Simulation summary

r2SCAN ΔSCF on r2SCAN+rVV10 geometries predicts that a surface Si atom (bonded to F and 2 Si, and to F of the adsorbate; 1.5 Å below the adsorbate-free surface's top heavy atom) beside reacted NF3 (split into N (on Si) and 3 × F (on Si)) on silicon (100) surface in the 2×1 reconstruction with one fluorine atom bonded to each dimer atom (surface coverage 0.85 nm⁻²) (remark: other products may be lower) has a core-level Si 2p3/2 binding energy (from the vacuum level of the adsorbate-free surface, calibrated to one measured line) of 107.73 eV, a core-level Si 2p3/2 binding-energy shift (relative to the substrate's own line) of 2.19 eV, an initial-state part of the Si 2p3/2 shift (relative to the substrate's own line) of 1.24 eV and a final-state (screening) part of the Si 2p3/2 shift (relative to the substrate's own line) of 0.95 eV.